DFT results

## Sc4GeS3 (I4/mmm)
DFT-r2SCAN results
ρ_calc: 3.90 g/cc
energy above the convex hull of competing phases: -6 meV/atom
atomization energy per atom: 5.46 eV/atom
electronic DOS g(EF): 0.37 per eV per atom

## ZrNiAu (Pnma)
DFT-r2SCAN results
ρ_calc: 11.61 g/cc
energy above the convex hull of competing phases: 63 meV/atom
atomization energy per atom: 5.06 eV/atom
electronic DOS g(EF): 0.57 per eV per atom

## CdInSbTe (R3m)
r2SCAN+rVV10 results
ρ_calc: 5.70 g/cc
energy above the convex hull of competing phases: 17 meV/atom
atomization energy per atom: 2.66 eV/atom

## Cd4SiSe6 (Cc)
r2SCAN+rVV10 results
ρ_calc: 5.52 g/cc
energy above the convex hull of competing phases: -15 meV/atom
atomization energy per atom: 3.08 eV/atom
expt.: density 5.571 g/cm³ (α, monoclinic, X-ray density, X-ray diffraction)

## Cd2TiO4 (Fd-3m)
DFT-r2SCAN results
ρ_calc: 6.15 g/cc
energy above the convex hull of competing phases: 49 meV/atom
atomization energy per atom: 4.73 eV/atom

## HfTi3N (C2/m)
DFT-r2SCAN results
ρ_calc: 7.08 g/cc
energy above the convex hull of competing phases: 134 meV/atom
atomization energy per atom: 5.80 eV/atom
electronic DOS g(EF): 0.93 per eV per atom

## Cu8Ga7AlO16 (C2/m)
r2SCANh results
ρ_calc: 6.21 g/cc
energy above the convex hull of competing phases: 3 meV/atom

## AgTaWO6 (Ima2)
DFT-r2SCAN results
ρ_calc: 6.79 g/cc
energy above the convex hull of competing phases: 39 meV/atom
atomization energy per atom: 6.22 eV/atom

## CsCl-type GdZn
DFT-r2SCAN results
ρ_calc: 8.03 g/cc
energy above the convex hull of competing phases: -12 meV/atom
atomization energy per atom: 3.09 eV/atom
electronic DOS g(EF): 0.61 per eV per atom
expt.: density 7.923 g/cm³ (CsCl type, powder, 302 K, X-ray diffraction)

## SrAg2Se2 (P-3m1)
r2SCAN+rVV10 results
ρ_calc: 6.29 g/cc
energy above the convex hull of competing phases: 12 meV/atom
atomization energy per atom: 3.75 eV/atom

## TlBS2 (R-3m)
DFT-r2SCAN results
ρ_calc: 5.42 g/cc
energy above the convex hull of competing phases: -28 meV/atom
atomization energy per atom: 4.08 eV/atom

## V5B6 (Cmmm)
DFT-r2SCAN results
ρ_calc: 5.59 g/cc
atomization energy per atom: 6.39 eV/atom
electronic DOS g(EF): 0.342 per eV per atom

## Sr3Ga2O6 (R-3)
DFT-r2SCAN results
ρ_calc: 4.64 g/cc
energy above the convex hull of competing phases: 45 meV/atom
atomization energy per atom: 5.18 eV/atom

## Sc5Zr3N8 (R-3m)
DFT-PBEsol results
ρ_calc: 5.57 g/cc
energy above the convex hull of competing phases: 3 meV/atom
electronic DOS g(EF): 0.21 per eV per atom

## SrCaLaBiO6 (Pc)
r2SCAN+rVV10 results
ρ_calc: 6.25 g/cc
atomization energy per atom: 5.45 eV/atom

## scheelite-type AgReO4
r2SCAN+rVV10 results
ρ_calc: 7.36 g/cc
energy above the convex hull of competing phases: -151 meV/atom
atomization energy per atom: 5.19 eV/atom
expt.: density 7.05 g/cm³ (298 K)

## tetragonal Cd3P2
r2SCAN+rVV10 results
ρ_calc: 5.65 g/cc
energy above the convex hull of competing phases: -17 meV/atom
atomization energy per atom: 2.34 eV/atom
expt.: density 5.6 g/cm³ (300 K, X-ray)

## Ca2Cu2Sn3 (Cmcm)
DFT-r2SCAN results
ρ_calc: 5.79 g/cc
energy above the convex hull of competing phases: 42 meV/atom
atomization energy per atom: 3.52 eV/atom
electronic DOS g(EF): 0.36 per eV per atom

## MgPd2Ag (Fm-3m)
DFT-r2SCAN results
ρ_calc: 9.04 g/cc
energy above the convex hull of competing phases: 9 meV/atom
atomization energy per atom: 3.63 eV/atom
electronic DOS g(EF): 0.17 per eV per atom

## K2NiF4-type Ca2GeO4 (I4/mmm)
DFT-r2SCAN results
ρ_calc: 4.42 g/cc
energy above the convex hull of competing phases: 99 meV/atom
atomization energy per atom: 5.48 eV/atom
expt.: density 4.42 g/cm³ (K2NiF4 type, 298 K, X-ray density, X-ray powder diffraction)

## SrHf(BO3)2 (R-3)
DFT-r2SCAN results
ρ_calc: 5.25 g/cc
energy above the convex hull of competing phases: -14 meV/atom
atomization energy per atom: 6.96 eV/atom

## FeCo5 (Cmmm)
DFT-r2SCAN results
ρ_calc: 8.83 g/cc
energy above the convex hull of competing phases: 59 meV/atom
atomization energy per atom: 4.73 eV/atom
electronic DOS g(EF): 0.57 per eV per atom

## Heusler Pd2MnAl
DFT-r2SCAN results
ρ_calc: 8.41 g/cc
energy above the convex hull of competing phases: 17 meV/atom
atomization energy per atom: 4.47 eV/atom
electronic DOS g(EF): 0.41 per eV per atom

## Bi2O2S (Pnnm)
DFT-r2SCAN results
ρ_calc: 8.87 g/cc
energy above the convex hull of competing phases: -29 meV/atom
atomization energy per atom: 3.68 eV/atom

## TlSmS2 (R-3m)
DFT-r2SCAN results
ρ_calc: 6.34 g/cc
energy above the convex hull of competing phases: -23 meV/atom

## La3Pt4Zn4 (Immm)
DFT-r2SCAN results
ρ_calc: 10.79 g/cc
energy above the convex hull of competing phases: -20 meV/atom
atomization energy per atom: 4.64 eV/atom
electronic DOS g(EF): 0.49 per eV per atom

## Sc3InS6 (R3)
DFT-r2SCAN results
ρ_calc: 3.42 g/cc
energy above the convex hull of competing phases: 45 meV/atom
atomization energy per atom: 5.02 eV/atom

## Na2LiAlP2 (Cmce)
r2SCAN+rVV10 results
ρ_calc: 2.11 g/cc
energy above the convex hull of competing phases: -60 meV/atom
atomization energy per atom: 3.24 eV/atom

## TlSrCl3 (Pnma)
r2SCAN+rVV10 results
ρ_calc: 4.25 g/cc
energy above the convex hull of competing phases: 50 meV/atom
atomization energy per atom: 3.85 eV/atom

## Zn15CrHf16O48 (P1)
DFT-r2SCAN results
ρ_calc: 8.22 g/cc
energy above the convex hull of competing phases: 84 meV/atom
atomization energy per atom: 6.17 eV/atom

## GdPt2Zn3 (P6/mmm)
DFT-r2SCAN results
ρ_calc: 11.96 g/cc
energy above the convex hull of competing phases: -2 meV/atom
atomization energy per atom: 4.08 eV/atom
electronic DOS g(EF): 0.42 per eV per atom

## rhombohedral Sb2Te3 (R-3m)
optB86b-vdW results
ρ_calc: 6.38 g/cc
energy above the convex hull of competing phases: -31 meV/atom
electronic DOS g(EF): 0.00 per eV per atom
expt.: density 6.5 g/cm³ (rhombohedral)